With r2SCAN (VASP), we obtain for O on Si's site at the triple Shockley stacking fault (5,3) on (0001) in SiC [P63mc] (4H polytype, Zhdanov numbers counted towards the Si face, charge 0) a relaxation volume Ω_rel in the bulk-like region distant from the fault of -0.1 Å3.